DFT results

- fct CoPt, ferromagnetic (100) planes stacked antiferromagnetically: DFT (LDA) theoretical bandgap energy 0.0 eV [expt.: CoPt (phase not stated): band gap = 0 eV (metallic, no gap)]
- BaCaTiNbO₆ (P4mm), under 10 GPa pressure: LAK density of states at the Fermi level 0.206 states/eV per atom
- SbRuFe₂O₆ (R3): SevenNet-l3i5 (machine-learned potential) C44 68.26 GPa
- HfTaMoC₃ (C2/c), uniaxial [010] strain of +2%: DFT-PBE V/N 11 Å3/atom
- HgSe (P6₃mc): HSEsol theoretical bandgap energy 0.0 eV [expt.: HgSe (F-43m): band gap = 0.0 eV (zero-gap material)]
- Ta₃Mo₃N₄ (P4mm), under uniaxial strain of +1% in the [110] direction, other dimensions fixed: DFT-PBE min. optical phonon freq. at Γ (imag. as negative) 70.84 cm-1
- LaNbO4 (P-4m2): DFT (LDA) formation enthalpy -3.2 eV/atom
- Mg₂SnGeN₄ (Pc): DFT-PBEsol direction-averaged hole mass mh (harmonic mean) 0.500 m₀